Computed values

Formula & Symmetry & System & Theory & Remark & Result & expt. \\
\hline
Cu$_6$Ni$_4$RhCo$_3$ & Pm & - & DFT-PBEsol & - & average volume per atom 11.1 Å3/atom & - \\
In$_2$AuBaGe & I4mm & - & hybrid DFT (HSE06) & - & density of states within about 0.2 eV of the Fermi energy 0.256 states/eV per atom & - \\
Al$_{16}$Ir$_7$Ti$_6$ & Fm$\bar{3}$m & - & DFT-PBEsol & - & formation energy from the elements -0.76 eV atom⁻¹ & - \\
ZrBrCl & - & neutral Zr vacancy in a sheet, 36-atom cell, from the pure elements & PET-OMat-S+D3(BJ) (machine-learned potential) & - & formation energy 1.09 eV & - \\
ordered GaTe$_{0.5}$S$_{0.5}$ & - & Ge$_\text{Ga}$ center (next to 1 Ga, 1 S and 2 Te) in a sheet, 1 in 16 & SOGGA & doubtful: it includes the strain energy of another functional's geometry & energy of substitution 1.24 eV & - \\
VB$_2$F$_8$ & C2/m & Cu$_\text{i}^{×}$ center, 33-atom cell & r2SCAN+D3(BJ) & - & M$_{tot}$ per cell 10 μ_B; highest spin moment of any atom 2.630 μ_B & - \\
TaNbW4Mo10 & P4/mmm & - & AM05 & doubtful: it includes the strain energy of another functional's geometry & formation energy from the elements -0.06 eV atom⁻¹ & - \\
Ga-III & I4/mmm & (001) surface, 11.2 Å film & PBEsol+D3 & doubtful & work function φ 4.15 eV & Ga (orthorhombic, Cmce): work function = 4.2 eV \\
IrPTe & Pca2$_1$ & - & DFT-PBEsol & without LO-TO splitting & maximum zone-center phonon frequency (no LO-TO splitting) 399 cm^-1 & - \\
In2YCsCl6 & R3 & neutral yttrium-on-indium antisite (site 2 of 2), 30-atom simulation cell & BLYP & - & computed width of the largest electronic gap close to E$_F$ 2.595 eV; computed gap between the highest occupied and lowest unoccupied levels 0.000 eV & - \\
Ca$_3$SbBr$_3$ & Pm$\bar{3}$m & Si$_\text{Sb}$ center, 1 in 4 & SCAN0 & doubtful & M$_{tot}$ per cell 0.250 μ_B; highest spin moment of any atom 0.059 μ_B & - \\
GeS & Amm2 & Ge$_\text{S}^{×}$ center (4-fold site), 24-atom cell, Ge-rich & rVV10 & - & formation energy 1.57 eV & - \\
Si$_2$Te$_3$ & P$\bar{3}$1m & 2D sheet, 3 layers & rVV10 & - & density of states within about 0.2 eV of the Fermi energy 0.361 states/eV per atom & - \\
MoNbS$_2$Se$_2$ & P$\bar{1}$ & Se$_\text{S}^{×}$ center (next to 2 Mo and 1 Nb), 24-atom cell & r2SCAN+rVV10 & - & mean radial displacement of the defect's first coordination shell (positive outward) 0.038 Å; maximum displacement of a host atom from its unrelaxed position 0.054 Å & - \\
Au & Im-3m & Nb substituting for Au, 1 in 32 & DFT (r2SCAN) & - & energy of substitution 0.17 eV & - \\
Sn$_2$AuLa$_5$ & Pbam & (010) face, 12.8 Å film & hybrid DFT (HSE06) & doubtful: it includes the strain energy of another functional's geometry & surface energy γ 0.90 J m⁻² & - \\
GeSi$_{13}$ & P1 & Ge$_\text{Si}^{×}$ center (site 4 of 7), 42-atom cell, Ge-rich & r2SCAN+SOC & - & formation energy 0.04 eV & - \\
Zn$_3$PdRh$_2$ & P4/mmm & (101) face, 11.3 Å film & hybrid DFT (HSE06) & doubtful & work function φ 4.17 eV & - \\
ordered InP$_{0.5}$Sb$_{0.5}$ & Cm & (010) face, 4.4 Å film & PET-OMat-S (machine-learned potential) & - & surface energy γ 0.34 J m⁻² & - \\
ordered MoSSe$_{0.5}$Te$_{0.5}$ & Pm & 2D sheet, 3 layers & rVV10 & doubtful: the gap is so narrow that the bands may be crossed or inverted & computed minimum direct band gap 0.264 eV & - \\
Sn$_3$Sc$_{10}$Sb$_3$ & P$\bar{6}$2m & Sc$_\text{Sn}^{×}$ center, 32-atom cell, from the pure elements & hybrid DFT (HSE06) & doubtful: it includes the strain energy of another functional's geometry & formation energy 3.26 eV & - \\
Al$_3$CoSc$_2$ & P6$_3$/mmc & (10$\bar{1}$0) face, 13.6 Å film & DFT (r2SCAN) & - & density of states within about 0.2 eV of the Fermi energy 0.639 states/eV per atom & - \\
RbBrCl$_2$ & R$\bar{3}$m & - & DFT (r2SCAN) & - & unit-cell parameter a 6.044 Å; unit-cell parameter c 11.65 Å & - \\
MnP-type ZrTe & Pnma & - & DFT-PBEsol & - & bulk modulus B$_0$ 99 GPa & - \\
ordered Sn$_{0.25}$Si$_{0.75}$AsS & P1 & - & r2SCAN+D3(BJ) & - & average volume per atom 24.3 Å3/atom & - \\
ZnAgMn & P4/nmm & (100) face, 6.9 Å film & DFT-PBEsol & doubtful & total magnetic moment per atom 0.30 μ_B/atom & - \\
Pt$_3$Y$_8$PSe$_4$ & R$\bar{3}$m & V$_\text{Y}^{×}$ center (next to 1 P, 2 Pt and 3 Se), 32-atom cell & r2SCAN-L & - & density of states within about 0.4 eV of the Fermi energy 0.585 states/eV per atom & - \\
Co$_4$TaNb$_2$TiSi$_4$ & Pmm2 & - & DFT-PBEsol & doubtful: the cell and its end members may not have kept one structure & energy relative to the composition-weighted average of Ti$_3$TaCo$_4$Si$_4$ and Nb$_3$TaCo$_4$Si$_4$ in their Pmm2 forms 11.35 meV atom⁻¹ & - \\
LaCuS2 & P3m1 & (11-20) surface, 10.1 Å film & MACE-MPA-0 (machine-learned potential) & - & surface energy γ 0.49 J m⁻² & - \\
Sn$_2$SiSe$_2$S$_2$ & Cm & - & AM05 & doubtful: the cells may differ in a second way, such as a distortion that only some of them made, so their differences needn't come from the stated change & hole effective mass (harmonic mean over directions) 0.525 m_0 & - \\
SrRuIrGa2 & I-4m2 & - & r2SCAN+SOC & - & density of states within about 0.4 eV of the Fermi energy 0.732 states/eV per atom & - \\
B11 TiAg & P4/nmm & W substituting for Ag, 1 in 16 & hybrid DFT (HSE06) & - & energy of substitution 2.66 eV & - \\